Calculated properties

Within PET-OMat-S (machine-learned potential), SnGe3S4 (space group Cmmm) is found to have a heat of formation of -0.2 eV/atom. Within DFT (LDA), SrCaO2 (space group Pnma) is found to have a heat of formation of -3.3 eV/atom.